DFT results

When the (001) surface of Ti2BN in Cmcm (4.5 Å film) is calculated with HISS, the work function is 3.49 eV. We ran r2SCAN+D3(BJ)-ATM on the point defect P<sub>O</sub> (site 3 of 4) in dolerophanite (Cu<sub>2</sub>SO<sub>5</sub>) (1 in 20) and found that its net spin moment of the cell is 5 μB and its largest spin moment on one atom is 0.693 μB. When monoclinic Na<sub>5</sub>AuBr<sub>4</sub> in C2/m, #12 is calculated with PET-MAD-S 1.6 (machine-learned potential), the formation energy is -1.53 eV per atom. When a (10-10)-oriented surface of trigonal Pb<sub>5</sub>SnS<sub>4</sub>Se<sub>2</sub> in P-3m1, #164 (3.6 Å film) is calculated with MS2, the calculated smallest direct gap is 0.901 eV. When a two-dimensional (2D) nanosheet of trigonal GaSF in P3m1, #156 (1 layer) is calculated with DFT (r2SCAN), the calculated band gap is 4.11 eV. We ran DFT (r2SCAN) on the (11-20) surface of Mg4Rh2SnGe in P-6m2 (11.0 Å film) and found that its mean distance to the nearest neighbour is 2.642 Å, its distance between the film's outermost nuclei is 9.504 Å and its shortest distance between two atoms is 2.358 Å. We ran DFT-PBEsol on a (11-20)-oriented surface of rhombohedral ordered ZnS<sub>0.5</sub>Te<sub>0.5</sub> in R3m, #160 (8.1 Å film) and found that its electron affinity is 3.61 eV. We ran AM05 on a (010)-oriented surface of monoclinic Mg<sub>2</sub>GaGe in P2<sub>1</sub>/m, #11 (6.0 Å film) and found that its work function is 3.84 eV.